GGA-PBEsol run on Ho1 Ru2 Sn2 (space group #139) finished: D(E) averaged from about 0.2 eV below to about 0.2 eV above EF = 1.255 states/eV per atom, spin polarization near the Fermi level = -52.19 %, max. atomic spin moment ms = 3.558 μB
LDA run on Sn1 Te4 Zr1, 2D sheet finished: formation energy per atom = -0.37 eV/atom
PET-OMat-S (machine-learned potential) run on I1 Sc1 Te1, 2D sheet finished: in-plane ⟨Y2D⟩ = 32.62 N/m
GGA-PBEsol run on Ag1 Ni1 Pt2 (space group #123) finished: net magnetic moment μ = 0.26 μ_B/atom